Q: What does PBE give for Ge2 N8 Si3 Sn1 in Pm (+2.4% (010) biaxial strain)?
A: The lowest optical phonon at the zone centre (negative if imaginary) is 91.49 cm⁻¹, the mean electronic relative permittivity is 5.132 and the long-wavelength refractive index (mean over directions) is 2.265.

Task: estimate the MACE-MPA-0+D3(BJ) (machine-learned potential) result for K3 O9 Sb2 Ta1 in P-3m1.
Answer: lowest optical phonon at the zone centre (negative if imaginary) 134.4 cm⁻¹

Task: estimate the PBEsol result for ordered Sc<sub>0.5</sub>Al<sub>0.5</sub>N in R-3m (+1% strain applied along the [11-20] axis).
Answer: lowest optical phonon at the zone centre (negative if imaginary) 211.5 cm⁻¹

Q: What does GFN1-xTB (tight binding) give for 2H-WSe<sub>2</sub> ([1-100] axis strained by +1.6%, remaining dimensions unchanged)?
A: The lowest optical phonon at the zone centre (negative if imaginary) is 21.23 cm⁻¹.